MGGAC run on intermetallic YbPt in Pm-3m, No. 221, +2.4% biaxial strain in the (111) plane, other dimensions held finished: electronic density of states near the Fermi level (within about 0.2 eV) = 0.305 states/eV per atom, mean Fermi velocity ⟨vF⟩ = 3.766 10⁵ m/s